DFT results

DD-PBE0 on HSE06 geometries gives the arsenic-manganese pair (As_N–Mn_Ga) in GaN (charge +1, spin 3/2, about Cs symmetry, nucleus: Ga with 4 N at 1.94 to 1.98 Å, 3.29 Å from the atom with the most spin, mean of 2 alike) an e²qQ/h for ⁶⁹Ga of 9.37 MHz and an atomic spin population (Voronoi partitioning) of 0.010 electrons.

DFT-HSE06 gives osmium at the gallium position in β-Ga₂O₃ (charge +1, spin 1, on the Ga site with 6 O at a mean 2.00 Å, about Cs symmetry, nucleus: Ga with 4 O at 1.82 to 1.88 Å, 3.38 Å from the atom with the most spin, mean of 2 alike) (remark: the sign means little, as η is near 1) an e²qQ/h for ⁶⁹Ga of -22.6 MHz and an EFG asymmetry (Vxx − Vyy)/Vzz of 0.99.